Calculated properties

Task: estimate the HSE06 on r²SCAN geometries result for an O atom (bonded to 1 In and 2 Ga; 3.45 Å from the defect) at interstitial H (charge +1; as a hydroxyl; nearest metals Ga at 2.4 Å, Ga at 2.6 Å, Ga at 2.9 Å, Ga at 2.9 Å and In at 3.1 Å) in amorphous ternary oxide containing indium and gallium in a mole ratio of 1 to 5 (remark: such values missed their lab check; a learned potential made the glass; includes a lasting rearrangement of the glass).
Answer: quadrupole coupling C_Q of ¹⁷O 5.89 MHz